| Compound | Case | Functional | Remark | Solute binding energy at the most stable site relative to a substitutional site in bulk MoSi<sub>2</sub>, negative if bound [eV] |
|---|---|---|---|---|
| Ag substitution for Mo at the (112)[1-10] symmetric tilt GB in C11b-type MoSi<sub>2</sub> | 0.82 nm² per solute atom | DFT (r2SCAN) | not checked against measurements | -0.90 |